DFT results

We ran HSE06 on ordered K₀.₅Na₀.₅ZrO₃ (Cm, monoclinic) (remark: doubtful: the cell and its end members may not have kept one structure) and found that its mixing energy relative to KZrO₃ and NaZrO₃ in the C2/m structure is 4.150 meV per atom.